crystal, space group, case, functional, remark, result
orthorhombic Mo2CoB2, "Immm, No. 71", "structure optimized with r2SCAN, axes chosen so that c > b > a", DFT-HSE06, -, "ρλ along the a axis at constant λ 11.2 ×10⁻¹⁶ Ω m²; ρλ along the b axis at constant λ 7.47 ×10⁻¹⁶ Ω m²; (ρ₀λ)_c, constant mean free path 14.8 ×10⁻¹⁶ Ω m²; ρλ product (constant mean free path, from the direction-averaged conductivity) 10.3 ×10⁻¹⁶ Ω m²"
Ni3In2S2 shandite, -, after r2SCAN structural relaxation, LAK, -, "ρλ along the a axis at constant λ 16.0 ×10⁻¹⁶ Ω m²; (ρ₀λ)_c, constant mean free path 37.6 ×10⁻¹⁶ Ω m²; ρλ product (constant mean free path, from the direction-averaged conductivity) 19.8 ×10⁻¹⁶ Ω m²"
orthorhombic Au2PbP2, "Cmcm, No. 63", "r²SCAN meta-GGA geometry, axes labelled b, c, a from longest to shortest", DFT-HSE06, -, "ρλ along the a axis at constant λ 13.3 ×10⁻¹⁶ Ω m²; ρλ along the b axis at constant λ 19.2 ×10⁻¹⁶ Ω m²; (ρ₀λ)_c, constant mean free path 16.5 ×10⁻¹⁶ Ω m²; ρλ product (constant mean free path, from the direction-averaged conductivity) 16.0 ×10⁻¹⁶ Ω m²"
hexagonal YRe2, "P6_3/mmc, No. 194", after r2SCAN structural relaxation, DFT-HSE06, -, "ρλ along the a axis at constant λ 16.7 ×10⁻¹⁶ Ω m²; (ρ₀λ)_c, constant mean free path 11.3 ×10⁻¹⁶ Ω m²; ρλ product (constant mean free path, from the direction-averaged conductivity) 14.4 ×10⁻¹⁶ Ω m²"
C15 CaPt2, -, after r2SCAN structural relaxation, r2SCAN+SOC, -, "product of bulk resistivity and electron mean free path, ρ₀λ, for constant mean free path 12.6 ×10⁻¹⁶ Ω m²"
tetragonal AgSbTe2, "P4/mmm, No. 123", after r2SCAN structural relaxation, LAK, "without dispersion, so weakly bound layers or chains may lie too far apart; the lattice has imaginary phonons at 295 K in one or more functionals", "ρλ along the a axis at constant λ 17.6 ×10⁻¹⁶ Ω m²; (ρ₀λ)_c, constant mean free path 25.8 ×10⁻¹⁶ Ω m²; ρλ product (constant mean free path, from the direction-averaged conductivity) 19.7 ×10⁻¹⁶ Ω m²"
Nb2SnC MAX phase, P63/mmc, -, LAK, not checked against measurements, "ρλ along the a axis at constant λ 9.92 ×10⁻¹⁶ Ω m²; (ρ₀λ)_c, constant mean free path 18.6 ×10⁻¹⁶ Ω m²; ρλ averaged over directions at constant λ 11.8 ×10⁻¹⁶ Ω m²"
La7Ni16, I-42m, r2SCAN structure, r2SCAN+SOC, -, "ρλ along the a axis at constant λ 34.1 ×10⁻¹⁶ Ω m²; (ρ₀λ)_c, constant mean free path 31.1 ×10⁻¹⁶ Ω m²; ρλ product (constant mean free path, from the direction-averaged conductivity) 33.1 ×10⁻¹⁶ Ω m²"
L10 PtZn, -, after r2SCAN structural relaxation, DFT-HSE06, -, "ρλ along the a axis at constant λ 13.4 ×10⁻¹⁶ Ω m²; (ρ₀λ)_c, constant mean free path 7.83 ×10⁻¹⁶ Ω m²; ρλ product (constant mean free path, from the direction-averaged conductivity) 10.8 ×10⁻¹⁶ Ω m²"
Nb5Ni4P4, I4/m, r2SCAN structure, r2SCAN+SOC, -, "ρλ along the a axis at constant λ 25.4 ×10⁻¹⁶ Ω m²; (ρ₀λ)_c, constant mean free path 21.2 ×10⁻¹⁶ Ω m²; ρλ product (constant mean free path, from the direction-averaged conductivity) 23.8 ×10⁻¹⁶ Ω m²"
antiperovskite La3AlC, -, after r2SCAN structural relaxation, r2SCAN+SOC, -, "product of bulk resistivity and electron mean free path, ρ₀λ, for constant mean free path 36.9 ×10⁻¹⁶ Ω m²"
NaPb3, Pm-3m, r2SCAN structure, r2SCAN+SOC, -, "product of bulk resistivity and electron mean free path, ρ₀λ, for constant mean free path 13.6 ×10⁻¹⁶ Ω m²"